[BEEF-vdW] CdMn2Br6 (P-31m) (remark: doubtful): hole mass (harmonic mean over directions) = 1.077 m_e
[MS-PBEl] Ta3Ru4Al (P4/mmm), Ge substituting for Al, 1 in 4: density of states within about 0.4 eV of the Fermi level = 0.542 states/eV per atom
[r²SCAN] CaMnGe2O7 (C2), substitutional vanadium on the Ge site, 1 in 6: substitution energy = -3.29 eV
[LDA] Ag8Sn(001) (I4/mmm), 4.1 Å film (remark: doubtful: it includes the strain energy of another functional's geometry): surface energy = 1.20 J/m2
[HSE06] HfPt3Pd4(010) (Immm), 4.0 Å film (remark: doubtful: it includes the strain energy of another functional's geometry): surface energy = 1.83 J/m2
[r²SCAN] RuRh2Al3 (P4/mmm), neutral Al vacancy defect (VAl) (14-fold site), 24-atom cell: density of states within about 0.4 eV of the Fermi level = 0.478 states/eV per atom
[BEEF-vdW] TiCo7Al8 (Fd-3m), far pair: density of states within about 0.4 eV of the Fermi level = 0.591 states/eV per atom, spin polarisation near the Fermi level = 29.54 %, net spin moment of the cell = 4.702 μB, largest spin moment on one atom = 0.764 μB
[PBEsol] BaMgAu (P4/nmm), (100) surface, 13.4 Å film (remark: doubtful): density of states within about 0.2 eV of the Fermi level = 0.805 states/eV per atom
[LDA] ScNi, (110)-oriented film, about 9 Å thick, with Cu for the outermost Ni: density of states within about 0.2 eV of the Fermi level = 0.964 states/eV per atom
[PBEsol] Sr2IrGa2(010) (C2/m), 6.5 Å film: surface energy = 0.89 J/m2
[HSE06] Ba2ScAgO4 (P4/mmm), substitutional Ti on the Sc site (TiSc), 1 in 4: theoretical widest gap near the Fermi level = 3.296 eV, theoretical gap between filled and empty levels = 0.000 eV
[HSE06] MgPbSSe (P-6m2): theoretical smallest direct gap = 1.504 eV
[r²SCAN] Hf2RuRh(110) (Fm-3m), 4.6 Å film: mean distance to the nearest neighbour = 2.639 Å, distance between the film's outermost nuclei = 2.259 Å, shortest distance between two atoms = 2.632 Å
[r²SCAN] EuFe2Si2 (I4/mmm) (remark: doubtful: it relaxed to a cell whose proportions differ from the given one's by over 8%): volume = 16.1 Å³/atom
[HSE12s] La2Pd4GeAs3 (C222), P substituting for As (5-fold site), 1 in 9: density of states within about 0.4 eV of the Fermi level = 0.336 states/eV per atom
[HSE06] Sn3Ge11 (R3m), substitutional Si on the Sn site (SiSn) (site 2 of 3), 1 in 9: density of states within about 0.4 eV of the Fermi level = 0.027 states/eV per atom